Simulation summary

Within DFT-r2SCAN, KLuP2S6 (P-1) is found to have a hole mass (at 2° from the normal to the ab plane) of 1.3 m_e, a hole mass (at 12° from a) of 1.6 m_e and a hole mass (at 13° from b) of 9.3 m_e.
Within DFT-HSE06, AgSeO4 (C2/c) is found to have a calculated least direct gap of 2.88 eV.